the reaction Ru(Me-amd)2(CO)2* → Ru(Me-amd)(CO)2* + Me-amd* on Ru(0001) precovered with 12.6 Si per nm², 1.59 nm² cell, Me-amd: N,N'-dimethylacetamidinate by harmonic transition-state theory on r2SCAN+rVV10//rev-vdW-DF2 (remark: the same calculation in rev-vdW-DF2 missed its lab check on clean surfaces' barriers; the layer has a lower arrangement that the search missed; the surface itself rearranges; the search may have missed a lower arrangement of the layer; the path may rise further; only an estimate, as no saddle converged; may be too fast, as any rise to the separated fragments isn't counted) => base-10 logarithm of the reactive sticking coefficient at 300 °C 0.0
surface reaction CH3CH2I_ads → CH2CH2I_ads + H_ads on Mo(110) with 10.7 × 10¹⁴ cm⁻² of preadsorbed O, 1.12 nm² of surface per periodic cell by harmonic transition-state theory on RPBE//rev-vdW-DF2 (remark: the layer has a lower arrangement that the search missed; the barrier may be too high, as the path starts above the reactants' lowest state; the layer rearranges into a higher form than its reference, and a lower one may exist; any barrier to entering the layer is left out; further bonds break past the saddle) => base-10 logarithm of the reaction probability per incident gas molecule at 300 °C, if not blocked by the layer -15.5
the reaction Ru(C6H6)(chd)* → Ru(chd)* + C6H6* on Al-terminated RuAl(100) precovered with 22.3 Ru per nm², 1.61 nm² cell, chd: 1,3-cyclohexadiene by harmonic transition-state theory on r2SCAN+rVV10//rev-vdW-DF2 (remark: the same calculation in rev-vdW-DF2 missed its lab check on clean surfaces' barriers; the saddle has no imaginary mode on a rigid slab; the program warned about an electronic state; the search may have missed a lower arrangement of the layer; an earlier saddle may be higher; may be too fast, as any rise to the separated fragments isn't counted) => base-10 logarithm of the reactive sticking coefficient at 300 °C 0.0
reaction Rh(CH2CHCHCH2)(Cp)* → Rh(CH2CHCHCH2)* + (Cp)* on Rh(211) precovered with 1.7 (Cp) per nm², 1.78 nm² of surface per periodic cell by harmonic transition-state theory on RPBE//rev-vdW-DF2 (remark: the layer rearranges into a higher form than its reference, and a lower one may exist; the search may have missed a lower arrangement of the layer; may be too fast, as any rise to the separated fragments isn't counted) => base-10 logarithm of the reaction probability per incident gas molecule at 300 °C, if not blocked by the layer -10.8
reaction Ir(MeCp)(chd)* → Ir(cyclo[CH2CHCHCHCHCH])(MeCp)* + H* on Ir(111) precovered with 5.6 CO per nm², 1.61 nm² cell, chd: 1,3-cyclohexadiene by harmonic transition-state theory on RPBE//rev-vdW-DF2 (remark: any barrier to entering the layer is left out; may be too fast, as any rise to the separated fragments isn't counted) => base-10 logarithm of the reaction probability per incident gas molecule at 300 °C, if not blocked by the layer -11.5
reaction Al(N(CH3)2)3* → Al(N(CH3)2)2* + N(CH3)2* on Al/Ni-terminated NiAl(110) precovered with 2.4 Me-amd per nm², 1.64 nm² cell, Me-amd: N,N'-dimethylacetamidinate by harmonic transition-state theory on rev-vdW-DF2 (remark: this method missed its lab check on clean surfaces' barriers; the saddle has no imaginary mode on a rigid slab; any barrier to entering the layer is left out; may be too fast, as any rise to the separated fragments isn't counted) => base-10 logarithm of the reaction probability per incident gas molecule at 300 °C, if not blocked by the layer -4.6